[DFT-HSE06] Ge-I, Hg on a lattice site, at the measured lattice, charge -1, spin 1/2, about Cs symmetry, nucleus: Ge with 3 Ge at 2.42 to 2.43 Å and 1 Hg at 2.50 Å, 4.13 Å from the atom with the most spin (remark: probably depends on the cell's size; sensitive to the k-mesh; rough, as it's sensitive to the k-mesh; the isotropic part lacks core polarization): isotropic ⁷³Ge hyperfine constant = 5.36 MHz, anisotropic ⁷³Ge hyperfine coupling constant b (A∥ = a + 2b) = -0.29 MHz